Computed values

amorphous InGaZnO4 of low density (4.75 g/cm³), O atom (bonded to 1 Ga and 2 Zn; 3.33 Å from the defect) at interstitial H (charge +1; as a hydroxyl; nearest metals Ga at 2.4 Å, Zn at 2.5 Å, Zn at 2.7 Å, Zn at 2.7 Å and Zn at 3.2 Å) / HSE06 on r2SCAN geometries (remark: such values missed their lab check; a learned potential made the glass) / quadrupole coupling C_Q of ¹⁷O 5.73 MHz
a-In2O3, O atom (bonded to 3 In at 1.97 to 2.12 Å), pristine, quenched model 4 / r2SCAN with semicore states (remark: such values missed their lab check; a learned potential made the glass) / quadrupole coupling C_Q of ¹⁷O 5.25 MHz
amorphous InGaZnO_x (In/Ga/Zn molar ratio 1/2/1), O atom (bonded to 2 Ga and 1 Zn; to 3 Ga and 1 Zn without the defect; 3.98 Å from the defect) at interstitial H (charge -1; as a hydroxyl; nearest metals Zn at 2.4 Å, Ga at 2.5 Å, Zn at 2.6 Å, Ga at 2.7 Å and Zn at 2.7 Å) / HSE06 on r2SCAN geometries (remark: such values missed their lab check; a learned potential made the glass; it may ionize in a larger cell; metals trap two of the electrons, and in HSE06 such forms are almost never as stable as charge +1) / quadrupole coupling C_Q of ¹⁷O 4.24 MHz
amorphous InGaZnO_x (In/Ga/Zn molar ratio 1/1/2), O atom (bonded to 3 In and 1 Zn at 1.97 to 2.22 Å), pristine, quenched model 4 / HSE06 on r2SCAN geometries (remark: such values missed their lab check; a learned potential made the glass) / quadrupole coupling C_Q of ¹⁷O -3.17 MHz
amorphous Ga2O3, O atom (bonded to 3 Ga; 3.40 Å from the defect) at an O vacancy (charge +2; the missing O was bonded to 4 Ga; nearest metals Ga at 2.1 Å, Ga at 2.2 Å, Ga at 2.3 Å, Ga at 2.4 Å and Ga at 3.3 Å) / HSE06 on r2SCAN geometries (remark: such values missed their lab check; a learned potential made the glass) / quadrupole coupling C_Q of ¹⁷O 3.44 MHz
amorphous Ga-Zn oxide (Ga:Zn = 2:1), O atom (bonded to 3 Ga; to 2 Ga and 1 Zn without the defect; 4.00 Å from the defect) at an O vacancy holding one H (charge +1; as H on metal; the missing O was bonded to 2 Ga and 1 Zn; nearest metals Ga at 1.8 Å, Zn at 2.2 Å, Ga at 2.8 Å, Ga at 3.1 Å and Ga at 3.3 Å) / LAK on r2SCAN geometries (remark: such values missed their lab check; a learned potential made the glass) / quadrupole coupling C_Q of ¹⁷O 4.14 MHz
amorphous In-Ga-Zn oxide (In:Ga:Zn = 1:3:2), O atom (bonded to 1 In and 2 Ga; 3.88 Å from the defect) at an O vacancy (charge 0; the missing O was bonded to 3 Ga; nearest metals Ga at 1.4 Å, Ga at 1.7 Å, Ga at 2.1 Å, Ga at 3.5 Å and Ga at 3.5 Å) / LAK on r2SCAN geometries (remark: such values missed their lab check; a learned potential made the glass) / quadrupole coupling C_Q of ¹⁷O 3.03 MHz
indium gallium oxide (amorphous, 1 In per 5 Ga), O atom (bonded to 3 Ga; 3.32 Å from the defect) at interstitial H (charge +1; as a hydroxyl; nearest metals Ga at 2.4 Å, Ga at 2.5 Å, In at 2.5 Å, Ga at 2.8 Å and Ga at 2.9 Å) / LAK on r2SCAN geometries (remark: such values missed their lab check; a learned potential made the glass) / quadrupole coupling C_Q of ¹⁷O 3.73 MHz
amorphous InGaZnO_x (In/Ga/Zn molar ratio 1/1/4), O atom (bonded to 1 In and 3 Zn at 1.94 to 2.20 Å) (the higher in coupling of 2 such), pristine, quenched model 1 / LAK on r2SCAN geometries (remark: such values missed their lab check; a learned potential made the glass) / quadrupole coupling C_Q of ¹⁷O 2.47 MHz
amorphous InGaZnO_x (In/Ga/Zn molar ratio 5/1/6), O atom (bonded to 2 In and 2 Zn; 3.93 Å from the defect) at an O vacancy holding one H (charge +1; as H on metal; the missing O was bonded to 1 In and 3 Zn; nearest metals Zn at 1.8 Å, In at 2.1 Å, Zn at 2.4 Å, Zn at 2.4 Å and In at 3.6 Å) / LAK on r2SCAN geometries (remark: such values missed their lab check; a learned potential made the glass) / quadrupole coupling C_Q of ¹⁷O -2.92 MHz
amorphous Ga-Zn oxide (Ga:Zn = 5:1), O atom (neighbours Ga at 1.85 Å (which has 4 O), Ga at 1.96 Å (4 O), Zn at 2.01 Å (4 O), Ga at 2.25 Å (5 O); 3.12 Å from the defect) at an O vacancy (charge +2; the missing O was bonded to 1 Ga and 2 Zn; nearest metals Ga at 2.3 Å, Zn at 2.9 Å, Ga at 2.9 Å, Zn at 2.9 Å and Ga at 3.3 Å) / HSE06 on r2SCAN geometries (remark: such values missed their lab check; a learned potential made the glass) / quadrupole coupling C_Q of ¹⁷O -3.57 MHz / field-gradient asymmetry η 0.33
gallium zinc oxide (amorphous, 1 Ga per 2 Zn), O atom (bonded to 1 Ga and 3 Zn; 2.72 Å from the defect) at an O vacancy holding one H (charge -1; as H on metal; the missing O was bonded to 2 Ga and 1 Zn; nearest metals Ga at 1.6 Å, Ga at 1.7 Å, Zn at 2.1 Å, Zn at 2.6 Å and Zn at 3.5 Å) / r²SCAN (remark: such values missed their lab check; a learned potential made the glass; metals trap two of the electrons, and in HSE06 such forms are almost never as stable as charge +1) / quadrupole coupling C_Q of ¹⁷O 4.02 MHz / field-gradient asymmetry η 0.35
amorphous InGaZnO_x (In/Ga/Zn molar ratio 2/2/1), O atom (bonded to 1 In and 2 Ga; 3.66 Å from the defect) at interstitial H (charge -1; as a hydroxyl; nearest metals Ga at 2.4 Å, Zn at 2.6 Å, Zn at 2.6 Å, In at 2.8 Å and Ga at 2.9 Å) / HSE06 on r2SCAN geometries (remark: such values missed their lab check; a learned potential made the glass; it may ionize in a larger cell; metals trap two of the electrons, and in HSE06 such forms are almost never as stable as charge +1) / quadrupole coupling C_Q of ¹⁷O 3.88 MHz
amorphous InGaZnO_x (In/Ga/Zn molar ratio 1/3/6), O atom (bonded to 1 In, 1 Ga and 1 Zn; 2.73 Å from the defect) at an O vacancy holding one H (charge +1; as H on metal; the missing O was bonded to 1 Ga and 2 Zn; nearest metals Ga at 1.8 Å, Zn at 1.9 Å, Zn at 2.3 Å, Zn at 2.6 Å and Ga at 3.3 Å) / LAK on r2SCAN geometries (remark: such values missed their lab check; a learned potential made the glass) / quadrupole coupling C_Q of ¹⁷O 4.13 MHz
indium gallium oxide (amorphous, 1 In per 1 Ga), O atom (bonded to 1 In and 2 Ga; 3.09 Å from the defect) at an O vacancy holding one H (charge +1; as H on metal; the missing O was bonded to 1 In and 2 Ga; nearest metals Ga at 1.8 Å, In at 2.0 Å, Ga at 2.7 Å, Ga at 3.0 Å and In at 3.2 Å) / LAK on r2SCAN geometries (remark: such values missed their lab check; a learned potential made the glass) / quadrupole coupling C_Q of ¹⁷O 5.28 MHz
amorphous In-Ga-Zn oxide (In:Ga:Zn = 2:1:2), O atom (bonded to 2 Ga and 1 Zn; 3.65 Å from the defect) at an O vacancy holding one H (charge +1; as H on metal; the missing O was bonded to 1 In, 1 Ga and 1 Zn; nearest metals Ga at 1.8 Å, Zn at 1.9 Å, In at 2.2 Å, In at 3.5 Å and Ga at 3.5 Å) / HSE06 on r2SCAN geometries (remark: such values missed their lab check; a learned potential made the glass) / quadrupole coupling C_Q of ¹⁷O 4.59 MHz
amorphous InGaZnO_x (In/Ga/Zn molar ratio 5/1/3), O atom (bonded to 3 In and 1 Zn; 2.73 Å from the defect) at an O vacancy holding two H (charge +2; as one H on metal and a hydroxyl; the missing O was bonded to 3 In and 1 Zn; nearest metals In at 2.1 Å, In at 2.1 Å, In at 2.6 Å, Zn at 2.7 Å and In at 3.6 Å) / HSE06 on r2SCAN geometries (remark: such values missed their lab check; a learned potential made the glass; includes a lasting rearrangement of the glass) / quadrupole coupling C_Q of ¹⁷O 3.84 MHz
amorphous InGaZnO_x (In/Ga/Zn molar ratio 2/1/3), O atom (neighbours Ga at 1.86 Å (which has 4 O), Zn at 2.11 Å (4 O), Zn at 2.13 Å (4 O), In at 2.19 Å (5 O); 2.4 Å from the defect) at an O vacancy holding one H (charge +1; as H on metal; the missing O was bonded to 2 In, 1 Ga and 1 Zn; nearest metals In at 2.1 Å, In at 2.3 Å, Ga at 2.3 Å, Zn at 3.0 Å and Zn at 3.4 Å) / LAK on r2SCAN geometries (remark: such values missed their lab check; a learned potential made the glass) / quadrupole coupling C_Q of ¹⁷O -1.81 MHz / field-gradient asymmetry η 0.48
amorphous InGaZnO_x (In/Ga/Zn molar ratio 3/2/1), O atom (bonded to 2 In and 1 Ga at 1.85 to 2.25 Å), pristine, quenched model 1 / HSE06 on r2SCAN geometries (remark: such values missed their lab check; a learned potential made the glass) / quadrupole coupling C_Q of ¹⁷O 5.33 MHz
amorphous InGaZnO_x (In/Ga/Zn molar ratio 10/1/1), O atom (bonded to 4 In; 2.29 Å from the defect) at interstitial H (charge +1; as a hydroxyl; nearest metals In at 2.5 Å, In at 2.6 Å, In at 2.6 Å, In at 2.9 Å and In at 3.1 Å) / HSE06 on r2SCAN geometries (remark: such values missed their lab check; a learned potential made the glass; the sign means little, as η is near 1) / quadrupole coupling C_Q of ¹⁷O 1.96 MHz
amorphous In-Zn oxide (In:Zn = 1:5), O atom (bonded to 1 In and 3 Zn; 3.12 Å from the defect) at an O vacancy holding one H (charge +1; as H on metal; the missing O was bonded to 4 Zn; nearest metals Zn at 1.8 Å, Zn at 1.8 Å, Zn at 2.4 Å, Zn at 2.9 Å and Zn at 3.1 Å) / LAK on r2SCAN geometries (remark: such values missed their lab check; a learned potential made the glass) / quadrupole coupling C_Q of ¹⁷O 1.21 MHz
amorphous InGaZnO_x (In/Ga/Zn molar ratio 3/1/2), O atom (bonded to 3 In and 1 Zn at 1.97 to 2.35 Å), pristine, quenched model 5 / HSE06 on r2SCAN geometries (remark: such values missed their lab check; a learned potential made the glass) / quadrupole coupling C_Q of ¹⁷O -1.44 MHz
amorphous InGaZnO_x (In/Ga/Zn molar ratio 4/2/3), O atom (bonded to 3 In and 1 Zn; 3.58 Å from the defect) at interstitial H (charge -1; as a hydroxyl; nearest metals In at 2.6 Å, In at 2.8 Å, Zn at 2.8 Å, In at 2.9 Å and Zn at 3.0 Å) / LAK on r2SCAN geometries (remark: such values missed their lab check; a learned potential made the glass; it may ionize in a larger cell; metals trap two of the electrons, and in HSE06 such forms are almost never as stable as charge +1) / quadrupole coupling C_Q of ¹⁷O 0.93 MHz
amorphous InGaZnO_x (In/Ga/Zn molar ratio 2/1/1), O atom (bonded to 2 In, 1 Ga and 1 Zn; 3.35 Å from the defect) at an O vacancy holding one H (charge +1; as H on metal; the missing O was bonded to 1 In, 1 Ga and 1 Zn; nearest metals Zn at 1.7 Å, In at 2.1 Å, Ga at 2.5 Å, Ga at 3.0 Å and Zn at 3.6 Å) / HSE06 on r2SCAN geometries (remark: such values missed their lab check; a learned potential made the glass; includes a lasting rearrangement of the glass) / quadrupole coupling C_Q of ¹⁷O -2.67 MHz